Calculated properties

compound  symmetry  functional  result
GdRuSn  P-62m  DFT (r2SCAN)  maximum magnetic moment on an individual atom 7.11 μB; saturation magnetisation μ_0M_s 1.30 T; modulus of the electron spin polarization P(EF) 2 %; energy by which FM order is favored over the best competing order 5 meV per magnetic atom
α-ZrSi  No. 62  G0W0 from r2SCAN  excited-electron lifetime at 2 eV from one-shot GW 10.6 fs; inelastic mean free path of electrons at 2 eV from one-shot GW 5.2 nm; inelastic mean free path of electrons at 5 eV from one-shot GW 0.8 nm; inelastic lifetime τ of 2 eV holes in the G0W0 approximation 10.0 fs; hot-hole inelastic mean free path λh at 2 eV from one-shot GW 2.8 nm